DFT results

When Co3NiSi8 (space group C2/m) ((001)-plane biaxial strain: -0.5%) is calculated with DFT-PBEsol, the d_max from Ni to its first coordination shell is 2.334 angstrom and the out-of-plane strain ε⊥ for the (001) orientation is 0.534 %.